Calculated properties

r2SCAN gives an O atom (bonded to 4 Zn; 1.95 Å from the defect) at an O vacancy (charge +2; the missing O was bonded to 1 Ga and 2 Zn; nearest metals Zn at 2.1 Å, Zn at 2.1 Å, Ga at 2.5 Å, Zn at 2.9 Å and Zn at 3.3 Å) in amorphous gallium-zinc oxide (1:2 Ga:Zn) (remark: not checked against measurements; a learned potential made the glass; includes a lasting rearrangement of the glass; without the cell's charged background, about 0.2 eV higher per unit of positive charge; with the core hole its sign may differ) an initial-state O 1s binding-energy shift (relative to its element's mean in the defect-free film) of 0.26 eV and an initial-state O 1s binding-energy shift (relative to the same atom without the defect) of 0.15 eV. rev-vdW-DF2 predicts that the band of the bend of OH bonded to In and Zn (the lower in wavenumber of 2 such; one mode per cell) at the reacting site before the step O-H* + O-SiH2(NEt2)* → (O)2SiH2* + HNEt2 (earlier: SiH2(NEt2)2 binds at O-H and loses NEt2 as HNEt2) on amorphous InGaZnO4 surface carrying 6.9 × 10¹⁴ OH/cm² (cell area 1.2 nm²) (remark: not checked against measurements; one small patch, and a learned potential made the glass; less sure, as it couples to atoms that were held) has an infrared intensity (per cell, field normal to the surface) of 11 km/mol. r²SCAN with HSE06 band edges gives the iron interstitial in ordered Ga0.25Al0.75P (space group No. 215) (alloy with an ordered atomic arrangement) (remark: a lower state may be missing) a zero phonon line (hole capture at charge 0) of 1.59 eV, a relaxation energy (hole capture at charge 0) of 0.37 eV and an emission width at 300 K (hole capture at charge 0) of 0.34 eV. DD-RSH-CAM gives a phosphorus substitutional on magnesium in ordered Mg0.75Cd0.25Te (space group No. 215) (alloy with an ordered atomic arrangement) (remark: spin-orbit coupling matters here, and is left out; a charge may not be stable) a transition level above valence band (+3/+2) of 0.21 eV, a transition level below conduction band (+3/+2) of 3.14 eV, a transition level above valence band (-2/-3) of 3.13 eV and a transition level below conduction band (-2/-3) of 0.22 eV. r²SCAN + transition-state theory predicts that interstitial N2 in amorphous In-Zn-O (In:Zn = 1:2) (mean across sites adjacent to voids) (remark: a learned potential made the glass; not checked against measurements; a lower hop is often missed; one hop doesn't show how mobile it is) has a log10 of the lowest-barrier hop's rate per second (charge 0, N2 moves to another place, at 100 °C) of -9.3, a log10 of the lowest-barrier hop's rate per second (charge 0, N2 moves to another place, at 250 °C) of -2.9 and a log10 of the lowest-barrier hop's rate per second (charge 0, N2 moves to another place, at 400 °C) of 0.7. r2SCAN predicts that a magnesium substitutional on nickel in Ni2Al3 (space group No. 164) has a Bader charge of Mg of 1.49 e, a magnetic moment of Mg of 0 μB, a relaxation volume of 12.3 Å³, a shortest Mg-Al distance of 2.55 Å and a shortest Mg-Ni distance of 2.68 Å. HSE06 ΔSCF on r²SCAN+rVV10 geometries predicts that a surface Hf atom (bonded to 5 O, and to Cl of the adsorbate; 0.8 Å below the adsorbate-free surface's top heavy atom; one of 2 alike) beside intact adsorbed TiCl4 on clean m-HfO2(001) (surface coverage 0.95 nm⁻²) (remark: its lab check passed, but had no case like this; the surface is metastable, as it has a lower form; at best metastable, as a reacted form is lower; less sure for a transition metal in a compound) has a core-level Hf 4f7/2 binding-energy shift (relative to the substrate's own line) of -0.03 eV. r²SCAN+rVV10 predicts that the removal of one surface atom as GeF2(g) on germanium (100)-(2×1) with a single chlorine on each dimer atom, after 3.1 Cl per nm² are replaced by fluorine (1.28 nm² surface cell) (remark: not checked against measurements; an upper bound) has a removal energy (at the easiest site found, with any ligands taken from the surface) of 3.28 eV. harmonic transition-state theory on optB88-vdW//rev-vdW-DF2 predicts that the dissociation of adsorbed Hf(NH2)I into adsorbed Hf(NH2) and I on the Hf/N-terminated HfN(100) surface (remark: the same calculation in rev-vdW-DF2 missed its lab check on barriers; close to its periodic image, so may depend on the cell's size; no saddle was found on the path) has a log10 of the forward rate constant in s⁻¹ (200 °C) of 4.2, a log10 of the forward rate constant in s⁻¹ (300 °C) of 5.9, a log10 of the forward rate constant in s⁻¹ (400 °C) of 7.1 and a log10 of the backward rate constant in s⁻¹ (300 °C, per site at unit coverages) of 13.1. ωB97M-V/SMD//B3LYP-D4 with 12 explicit outer waters gives the aqueous half-reaction [Ce(C2O4)(H2O)6]²⁺ + H2O + e⁻ ⇌ [Ce(C2O4)(H2O)7]⁺ (ligand, in any protonation state: oxalate) (remark: the method's mean absolute error on like measurements is 0.19 V) a standard reduction potential vs SHE of 1.78 V. DD-r²SCAN predicts that a substitutional aluminum dopant neighboring a silicon interstitial in c-Si (total spin moment of 1 μB in the +2 charge state and 0 μB in the +1 charge state) (remark: it has rearranged away from the named sites; such barriers missed their lab check, and real ones can be far lower) has a classical capture barrier from the configuration-coordinate curves (hole capture at charge +1) of 0.80 eV and a Marcus capture barrier (hole capture at charge +1) of 0.93 eV. harmonic transition-state theory on optB88-vdW//rev-vdW-DF2 predicts that the reaction CuCl* → Cu* + Cl* on Al/Cu-terminated θ-CuAl2(101) (remark: the same calculation in rev-vdW-DF2 missed its lab check on barriers; it probably has a faster way to split) has a log10 of the forward rate constant in s⁻¹ (200 °C) of 11.8, a log10 of the forward rate constant in s⁻¹ (300 °C) of 11.9, a log10 of the forward rate constant in s⁻¹ (400 °C) of 12.0, a log10 of the backward rate constant in s⁻¹ (300 °C, per site at unit coverages) of 10.5 and a log10 of the reaction probability per collision from the gas (300 °C) of 0.0. B2GP-PLYP-D3(BJ)//ωB97X-D3(BJ) predicts that the gas-phase dissociative ionization e⁻ + MgCp(OSiMe3) → MgCp⁺ + OSiMe3 + 2 e⁻ (remark: not checked against measurements) has a thermochemical threshold energy at 0 K of 11.66 eV. r2SCAN predicts that BeSe (space group No. 216) (under (111)[-1-12] shear, all other stress components relaxed) (remark: on a k-mesh that may miss the band edges) has a theoretical band gap (at 17.5% shear strain) of 2.19 eV, a theoretical band gap (at 21% shear strain) of 2.00 eV, a theoretical band gap (at 24.5% shear strain) of 1.81 eV, a theoretical band gap (at 28% shear strain) of 1.68 eV, a theoretical band gap (at 29.8% shear strain) of 1.64 eV and a theoretical band gap (at 30.6% shear strain) of 1.59 eV. rev-vdW-DF2 gives the reaction Si2H6* + F* → SiH3SiH2* + HF* on Mo(321) precovered with 10.8 F per nm² (1.11 nm² cell) (remark: the barrier may be far too high, as the path may not begin at the reactant's lowest pose) a Si-H distance in the transition state (breaking bond) of 1.90 Å, a H-F distance in the transition state (forming bond) of 1.15 Å, a magnitude of the transition state's imaginary frequency (rigid slab) of 724 cm-1, a net Bader charge on the adsorbate in the transition state of -0.34 e and a zero-point correction to the forward barrier of -0.10 eV. ωB97X-V predicts that an intermediate formed when MoHCl4 undergoes gas-phase ligand exchange with BH3 to yield MoH2Cl3 and BH2Cl (doublet, with both the old and the new bonds, off the path) has a Mo-Cl distance (bond that the reaction breaks) of 2.33 Å, a Mo-Cl Mayer bond order (bond that the reaction breaks) of 0.75, a B-H distance (bond that the reaction breaks) of 1.33 Å, a B-H Mayer bond order (bond that the reaction breaks) of 0.48, a Mo-H distance (bond that the reaction forms) of 1.84 Å and a Mo-H Mayer bond order (bond that the reaction forms) of 0.40. r2SCAN gives Mo on In's site in zinc-blende InP (space group F-43m) (in its lowest form at each charge) a relaxation volume (charge +1, Fermi level at the valence band top) of -7.3 Å³, a relaxation volume (charge +1, Fermi level at the conduction band bottom) of 6.3 Å³, a slope of the formation energy with tensile biaxial strain in the (001) plane (charge +1, Fermi level at the valence band top) of 28 meV/% and a slope of the formation energy with tensile strain under uniaxial stress along [110] (charge +1, Fermi level at the valence band top) of 14 meV/%. r²SCAN+rVV10 gives an O dangling bond (backed by one Si) with added H near the interface of amorphous SiO2 on monolayer MoS2 (at a depth of 1.5 Å in amorphous SiO2 from interface 1) (remark: one site in one model; a lower structure may be missing; the same calculation in HSE06 missed its lab check) a binding energy (positive if bound) relative to interstitial H 5.1 Å into the amorphous SiO2 (Fermi level at the VBM of monolayer MoS2) of 2.89 eV, a binding energy (positive if bound) relative to interstitial H 5.1 Å into the amorphous SiO2 (Fermi level at mid-gap of monolayer MoS2) of 2.89 eV and a binding energy (positive if bound) relative to interstitial H 5.1 Å into the amorphous SiO2 (Fermi level at the CBM of monolayer MoS2) of 2.61 eV. HSE06//r²SCAN+rVV10 predicts that the removal of one surface atom as H2O(g) on rearranged configuration of a-SiO2 with surface OH after HF adsorption at 2.8 molecules/nm² (1.45 nm² surface cell) (remark: not checked against measurements; a rebuilt layer, which a real surface needn't reach; an upper bound; one patch of a glass that a learned potential made) has a removal energy (at the easiest site found, with any ligands taken from the surface) of 0.54 eV. r²SCAN+rVV10 gives the band of the Al-C stretch of CH3 bonded to Al (mixed with the rock of CH3 bonded to Al; one mode per cell) at the reacting site before the step Cl* + AlMe2* → AlMe2Cl (earlier: AlMe2Cl monomer dissociates at its bond to Cl) on clean Rh(111) (cell area 1.0 nm²) (remark: such values missed their lab check in r2SCAN+rVV10) a harmonic wavenumber of 677 cm-1 and a harmonic wavenumber with D in place of H of 623 cm-1. r²SCAN on r²SCAN+rVV10 geometries gives intact adsorbed pyridine on hydroxylated hexagonal La2O3(0001), with 10.0 OH per nm² (coverage 0.83 per nm²) (remark: one of several forms of this termination; the surface is metastable, as it has a lower form) a shift of the vacuum level by the adsorbate (relative to the adsorbate-free surface) of -0.30 eV. r²SCAN+rVV10 gives a short-circuited Rh(111)/Hf0.5Zr0.5O2(111)/Rh(111) capacitor with the film in the ferroelectric Pca2_1 phase (6 cation planes thick, ordered alloy, fcc Rh strained to fit the film, abrupt single-domain model, polarization counted from cubic fluorite, with 1/2 O added for each outermost cation at its top interface, polarized away from the top interface) (remark: not checked against measurements) an out-of-plane polarization in the film's middle as a share of the bulk's of 83 %. HSE06 predicts that Fe on Ga's site next to Li on Ga's site in β-Ga2O3 (space group C2/m) (charge -2, spin 5/2, on the Ga site with 6 O at a mean 2.00 Å and the Ga site with 6 O at a mean 2.00 Å, about C1 symmetry, nucleus: Ga with 4 O at 1.79 to 1.88 Å, 3.23 Å from the atom with the most spin) (remark: the isotropic part lacks core polarization) has a principal ⁶⁹Ga hyperfine value (smallest in size) of 12.5 MHz, a principal ⁶⁹Ga hyperfine value (middle in size) of 13.2 MHz and a principal ⁶⁹Ga hyperfine value (largest in size) of 16.5 MHz. HSE06 gives V_C near the interface of Al2O3 on the 4H polytype of SiC, (0001) face (site bound to 4 Si in 4H-SiC, 1.4 Å from interface 1, where its (0001) silicon face meets Al2O3) (remark: one site in one model; a metastable level; the defect moves or rebonds away from this site; not converged with the cell's size; this method missed its lab check; includes rebonding) a vertical level above valence band of 4H-SiC (charge +4 to +3) of 2.25 eV, a relaxation energy after the vertical transition (charge +4 to +3) of 1.92 eV and a mass-weighted displacement ΔQ between the charge states (+4/+3) of 4.4 amu^½ Å. r²SCAN ΔSCF gives an O atom (bonded to 1 Al at 1.79 Å and 1 Ta at 1.87 Å with an angle of 144°; bonded to the added Al; 2.0 Å into the amorphous Ta2O5 from the electrode's outer plane) at Al on Ti's site (0.3 Å outside the electrode's outer plane) in a stack of TiN(001)/amorphous Ta2O5/TiN(001) with an excess of 5.2 O atoms nm⁻² (remark: atoms' shifts narrowly missed their lab check; one small model of the interface; the shift's zero is unsure by a few tenths of an eV) a core-level O 1s binding-energy shift (relative to the mean line 3 to 5.5 Å from the metal in the amorphous Ta2O5 without the defect) of -0.58 eV. RPBE//rev-vdW-DF2 gives the surface step Ti(CH3)Cl3* → TiCl3* + CH3* on Si-terminated C54-TiSi2(111) with a preadsorbed Si coverage of 8.8 nm⁻² (surface cell area 1.36 nm²) an energy of the transition state relative to the gas-phase reactant of 0.89 eV and an energy of the transition state less that on the clean surface, both relative to the gas of 0.38 eV. ωB97X-D3(BJ) predicts that an intermediate of the gas-phase ligand exchange Hf(CH3)Cl3 + Al(CH3)3 → Hf(CH3)2Cl2 + Al(CH3)2Cl (singlet, with both the old and the new bonds) has an entropy at 298 K and 1 bar relative to the separated reactants of -187.8 J/(mol K), a Hf-Al distance (additional bond between the two reactants) of 2.78 Å, a Hf-Al Mayer bond order (additional bond between the two reactants) of 0.16, a Hf-C distance (additional bond between the two reactants) of 2.62 Å, a Hf-C Mayer bond order (additional bond between the two reactants) of 0.35 and a total Hirshfeld charge on the first reactant's atoms of -0.12 e. binary-encounter-Bethe (BEB) theory on G0W0 levels//ωB97X-D3(BJ) gives gaseous RuF2Cl2 (name: dichlorodifluororuthenium) (remark: not checked against measurements; a ground state's spin is unsure) a total electron-impact ionization cross section at 12 eV of 0.145 Å², a total electron-impact ionization cross section at 15 eV of 1.21 Å², a total electron-impact ionization cross section at 20 eV of 4.15 Å², a total electron-impact ionization cross section at 30 eV of 8.44 Å², a total electron-impact ionization cross section at 50 eV of 12.3 Å² and a total electron-impact ionization cross section at 70 eV of 13.5 Å². r2SCAN predicts that a Si dangling bond (backed by two O and one Si) with added O near the interface of SiO2 on Si(001) (model 2) (at a depth of 0.9 Å in amorphous SiO2 from interface 1) (remark: one site in one model; the defect moves or rebonds away from this site; the site was built around H, so may be tight; a lower structure may be missing; the passivant also bonds to other atoms; not checked against measurements) has a binding energy (positive if bound) relative to a free O atom (charge +1 before and after) of 5.63 eV, a binding energy (positive if bound) relative to a free O atom (Fermi level at the VBM of Si) of 5.63 eV, a binding energy (positive if bound) relative to a free O atom (Fermi level at mid-gap of Si) of 5.78 eV and a binding energy (positive if bound) relative to a free O atom (Fermi level at the CBM of Si) of 6.21 eV. HSE06 predicts that a platinum substitutional on gallium in cubic GaP (total spin moment of 1 μB in the 0 charge state and 0 μB in the -1 charge state) (remark: the spin is unsure; a lower electronic state was found; from an extrapolated curve; such barriers missed their lab check, and real ones can be far lower) has a classical capture barrier from the configuration-coordinate curves (hole capture at charge -1) of 0.52 eV. r²SCAN on r²SCAN+rVV10 geometries predicts that intact adsorbed EtOH on clean Ta(110) (surface coverage 0.81 nm⁻²) (remark: at best metastable, as a reacted form is lower) has a work function with the adsorbate of 4.01 eV. RPBE ΔSCF on r²SCAN+rVV10 geometries gives an I atom (bonded to 3 Pt of the surface; one of 2 alike) of reacted SiH2I2 (split into SiH (on Pt), H (on Pt) and 2 × I (on Pt)) on clean Pt(111) (surface coverage 0.94 nm⁻²) (remark: not checked against measurements; other products may be lower) a core-level I 3d5/2 binding-energy shift (relative to I bonded to Si in gaseous SiH2I2, after adding the adsorbate-free surface's work function) of -1.43 eV.